DFT results

- rhombohedral ordered Cd0.25Zn0.75Se0.5Te0.5 (R3m, no. 160): MACE-MPA-0 (machine-learned potential) shear modulus (Hill average) 19.09 GPa, Young's modulus (Hill average) 50.29 GPa, elastic constant C11 76.35 GPa, elastic constant C12 32.85 GPa, elastic constant C13 27.45 GPa, elastic constant C33 84.33 GPa
- monoclinic yttrium scandium aluminum nitride YSc2AlN4 (Cm, no. 8): PBEsol shear modulus (Hill average) 122.3 GPa, Young's modulus (Hill average) 300.3 GPa, Poisson's ratio (Hill average) 0.228, longitudinal speed of sound in a polycrystal 8.527 km/s, transverse speed of sound in a polycrystal 5.063 km/s
- cubic bismuth tantalum oxide Bi2Ta2O7 (Fd-3m, no. 227): PET-OMat-S (machine-learned potential) shear modulus (Hill average) 34.41 GPa, Young's modulus (Hill average) 96.33 GPa, elastic constant C11 194.1 GPa, elastic constant C12 143.3 GPa, elastic constant C44 42.14 GPa, Poisson's ratio (Hill average) 0.400
- tetragonal intermetallic MoNi2Ga (P4/mmm, no. 123): MACE-MPA-0 (machine-learned potential) shear modulus (Hill average) 72.69 GPa, Young's modulus (Hill average) 195.5 GPa, elastic constant C11 296.6 GPa, elastic constant C12 148.2 GPa, elastic constant C13 185.0 GPa, elastic constant C33 259.2 GPa
- tetragonal beryllium zinc oxide BeZnO2 (I-42d, no. 122): BEEF-vdW shear modulus (Hill average) 83.43 GPa, Young's modulus (Hill average) 213.5 GPa, elastic constant C11 250.4 GPa, elastic constant C12 129.1 GPa, elastic constant C13 127.6 GPa
- tetragonal titanium carbide Ti5C4 (I4/m, no. 87): MACE-MPA-0 (machine-learned potential) shear modulus (Hill average) 157.3 GPa, Young's modulus (Hill average) 384.2 GPa, elastic constant C11 436.9 GPa, elastic constant C12 119.2 GPa, elastic constant C13 114.4 GPa, elastic constant C33 503.4 GPa
- rhombohedral gadolinium copper oxide GdCuO2 (R-3m, no. 166): PBEsol shear modulus (Hill average) 30.88 GPa, Young's modulus (Hill average) 85.48 GPa, elastic constant C11 179.2 GPa, elastic constant C12 69.54 GPa, elastic constant C13 93.53 GPa, elastic constant C33 264.6 GPa
- TlInF6 (R-3), on the lattice of TlGaF6: r²SCAN shear modulus (Hill average) 18.65 GPa, Young's modulus (Hill average) 51.32 GPa, elastic constant C11 93.47 GPa, elastic constant C12 51.81 GPa, elastic constant C13 63.13 GPa
- La3Pt2AuIn3 (P-62m): SevenNet-l3i5 (machine-learned potential) shear modulus (Hill average) 18.44 GPa, Young's modulus (Hill average) 51.44 GPa, elastic constant C11 108.9 GPa, elastic constant C12 70.76 GPa, elastic constant C13 71.20 GPa, elastic constant C33 90.92 GPa
- cubic intermetallic ZrCu4Cd (F-43m, no. 216), on the lattice of ZrCu4Zn: PET-OMat-S (machine-learned potential) shear modulus (Hill average) 67.12 GPa, Young's modulus (Hill average) 176.0 GPa, elastic constant C11 222.0 GPa, elastic constant C12 122.0 GPa, elastic constant C44 81.74 GPa, Poisson's ratio (Hill average) 0.311
- monoclinic V4PbSiN2 (P2/m, no. 10): PET-OMAD-S (machine-learned potential) shear modulus (Hill average) 50.05 GPa, Young's modulus (Hill average) 136.6 GPa, Poisson's ratio (Hill average) 0.364, longitudinal speed of sound in a polycrystal 5.470 km/s, transverse speed of sound in a polycrystal 2.527 km/s, elastic Debye temperature 366.4 K
- monoclinic nickel molybdenum silicide NiMo2Si2 (C2/m, no. 12): PET-OMat-S (machine-learned potential) shear modulus (Hill average) 73.04 GPa, Young's modulus (Hill average) 196.7 GPa, Poisson's ratio (Hill average) 0.347, longitudinal speed of sound in a polycrystal 6.412 km/s, transverse speed of sound in a polycrystal 3.106 km/s, elastic Debye temperature 436.9 K
- tetragonal Li5CuO2Te (P4/mmm, no. 123): PBEsol shear modulus (Hill average) 21.80 GPa, Young's modulus (Hill average) 56.84 GPa, elastic constant C11 85.05 GPa, elastic constant C12 18.78 GPa, elastic constant C13 37.56 GPa
- tetragonal barium bismuth oxide Ba5Bi2O2 (P4/mmm, no. 123): PBEsol shear modulus (Hill average) 15.62 GPa, Young's modulus (Hill average) 41.44 GPa, elastic constant C11 55.72 GPa, elastic constant C12 45.39 GPa, elastic constant C13 22.09 GPa, elastic constant C33 68.08 GPa
- orthorhombic gadolinium cobalt germanide GdCoGe3 (Cmmm, no. 65): PET-OMat-S (machine-learned potential) shear modulus (Hill average) 51.25 GPa, Young's modulus (Hill average) 128.8 GPa, energy relative to the I4mm structure 21.80 meV/atom, Poisson's ratio (Hill average) 0.257, longitudinal speed of sound in a polycrystal 4.494 km/s, transverse speed of sound in a polycrystal 2.570 km/s
- W3Cu2Al4 (C2/m): EAM (force field) shear modulus (Hill average) 35.16 GPa, Young's modulus (Hill average) 95.86 GPa, Poisson's ratio (Hill average) 0.363, longitudinal speed of sound in a polycrystal 4.280 km/s, transverse speed of sound in a polycrystal 1.984 km/s, elastic Debye temperature 262.7 K
- Zr5Cu2In (I4/mmm): PET-OMat-S (machine-learned potential) shear modulus (Hill average) 39.24 GPa, Young's modulus (Hill average) 103.7 GPa, elastic constant C11 137.7 GPa, elastic constant C12 74.88 GPa, elastic constant C13 79.64 GPa, elastic constant C33 130.4 GPa
- tetragonal tungsten germanide W3Ge4 (I4/mmm, no. 139): PBEsol shear modulus (Hill average) 151.6 GPa, Young's modulus (Hill average) 366.2 GPa, elastic constant C11 340.7 GPa, elastic constant C12 159.2 GPa, elastic constant C13 127.0 GPa, elastic constant C33 369.6 GPa
- cubic tin nickel sulfide SnNi3S4 (P-43m, no. 215): PET-OMat-S (machine-learned potential) shear modulus (Hill average) 17.54 GPa, Young's modulus (Hill average) 46.11 GPa, elastic constant C11 71.27 GPa, elastic constant C12 26.58 GPa, elastic constant C44 14.90 GPa, Poisson's ratio (Hill average) 0.315
- RbGaBiH (P3m1): optB88-vdW shear modulus (Hill average) 14.03 GPa, Young's modulus (Hill average) 35.05 GPa, elastic constant C11 55.87 GPa, elastic constant C12 18.42 GPa, elastic constant C13 12.17 GPa, elastic constant C33 27.24 GPa
- tetragonal scandium titanium bismuth oxide ScTi2BiO6 (I4mm, no. 107): PET-OMat-S (machine-learned potential) shear modulus (Hill average) 29.74 GPa, Young's modulus (Hill average) 80.85 GPa, elastic constant C11 149.2 GPa, elastic constant C12 75.56 GPa, elastic constant C13 71.47 GPa, elastic constant C33 128.6 GPa
- IrSn8 (P-62m): PET-OMat-S (machine-learned potential) shear modulus (Hill average) 7.11 GPa, Young's modulus (Hill average) 20.07 GPa, elastic constant C11 38.52 GPa, elastic constant C12 33.50 GPa, elastic constant C13 34.31 GPa, elastic constant C33 71.24 GPa
- Mg5CoNi2O8 (P4/mmm): MACE-MPA-0 (machine-learned potential) (remark: not the ground state) shear modulus (Hill average) 88.93 GPa, Young's modulus (Hill average) 220.8 GPa, elastic constant C11 237.9 GPa, elastic constant C12 95.54 GPa, elastic constant C13 93.83 GPa, elastic constant C33 240.1 GPa
- tetragonal intermetallic Sc2TiIn (P4/mmm, no. 123), on the lattice of Sc2ZrIn: PET-OMat-S (machine-learned potential) shear modulus (Hill average) 27.68 GPa, Young's modulus (Hill average) 70.86 GPa, elastic constant C11 96.23 GPa, elastic constant C12 17.86 GPa, elastic constant C13 49.14 GPa, elastic constant C33 59.18 GPa
- Sr2FeZnO6 (Fm-3m): CHGNet 0.3.0 (machine-learned potential) shear modulus (Hill average) 41.44 GPa, Young's modulus (Hill average) 111.0 GPa, Poisson's ratio (Hill average) 0.340, longitudinal speed of sound in a polycrystal 5.645 km/s, transverse speed of sound in a polycrystal 2.782 km/s, elastic Debye temperature 404.3 K
- hexagonal manganese cobalt molybdenum germanide Mn3CoMoGe3 (P6_322, no. 182): MACE-MPA-0 (machine-learned potential) shear modulus (Hill average) 54.47 GPa, Young's modulus (Hill average) 142.1 GPa, elastic constant C11 210.7 GPa, elastic constant C12 99.32 GPa, elastic constant C13 66.16 GPa, elastic constant C33 207.3 GPa
- trigonal GeSn11 (P31m, no. 157): GFN1-xTB (tight binding) shear modulus (Hill average) 19.81 GPa, Young's modulus (Hill average) 53.51 GPa, elastic constant C11 87.54 GPa, elastic constant C12 47.42 GPa, elastic constant C13 42.90 GPa, elastic constant C33 95.42 GPa
- tetragonal intermetallic Co3Zn2Al (I4/mmm, no. 139): PET-OMat-S (machine-learned potential) shear modulus (Hill average) 82.89 GPa, Young's modulus (Hill average) 212.4 GPa, elastic constant C11 302.8 GPa, elastic constant C12 50.51 GPa, elastic constant C13 132.1 GPa, elastic constant C33 221.0 GPa
- orthorhombic ordered Cd0.25Zn0.75S0.5Se0.5 (Cmm2, no. 35): MACE-MPA-0 (machine-learned potential) shear modulus (Hill average) 24.36 GPa, Young's modulus (Hill average) 63.99 GPa, Poisson's ratio (Hill average) 0.313, longitudinal speed of sound in a polycrystal 4.362 km/s, transverse speed of sound in a polycrystal 2.274 km/s, elastic Debye temperature 264.9 K
- triclinic scandium silver gallium sulfide ScAg2GaS4 (P1, no. 1): PET-MAD-S 1.6 (machine-learned potential) shear modulus (Hill average) 12.08 GPa, Young's modulus (Hill average) 33.82 GPa, highest zone-centre vibration of the computed cell 381.8 cm⁻¹, energy relative to the I-4 order -2.053 meV/atom, Poisson's ratio (Hill average) 0.400, longitudinal speed of sound in a polycrystal 4.163 km/s
- tetragonal intermetallic Ti2FePt9 (P4/mmm, no. 123): PET-OMat-S (machine-learned potential) (remark: not the ground state) shear modulus (Hill average) 94.95 GPa, Young's modulus (Hill average) 248.9 GPa, elastic constant C11 307.4 GPa, elastic constant C12 178.8 GPa, elastic constant C13 175.6 GPa, elastic constant C33 300.5 GPa
- Nb2Al (I4/mmm), on the lattice of Nb2In: PET-OMAD-S (machine-learned potential) shear modulus (Hill average) 39.93 GPa, Young's modulus (Hill average) 105.2 GPa, elastic constant C11 139.2 GPa, elastic constant C12 103.8 GPa, elastic constant C13 61.55 GPa, elastic constant C33 138.5 GPa